formula  system  functional  remark  initial-state indium 1s core-electron binding energy minus its mean value in the film without defects [eV]  initial-state indium 1s core-electron binding energy minus that of the same atom without the defect [eV]
In-Ga-O in the amorphous phase (In:Ga at. ratio 1:5)  In atom (bonded to 6 O; 2.98 Å from the defect) at interstitial H (charge +1; as a hydroxyl; nearest metals Ga at 2.4 Å, Ga at 2.5 Å, In at 2.5 Å, Ga at 2.8 Å and Ga at 2.9 Å)  r2SCAN  not checked against measurements; a learned potential made the glass; without the cell's charged background, about 0.2 eV higher per unit of positive charge; with the core hole its sign may differ  0.11  0.18
a-InGaZnO₄ model prepared by cooling at 270 K/ps  In atom (bonded to 5 O; 2.74 Å from the defect) at an O vacancy (charge +2; the missing O was bonded to 3 In; nearest metals In at 2.3 Å, In at 2.5 Å, In at 2.7 Å, In at 3.2 Å and Ga at 3.5 Å)  r2SCAN  not checked against measurements; a learned potential made the glass; without the cell's charged background, about 0.2 eV higher per unit of positive charge; with the core hole its sign may differ  0.10  0.08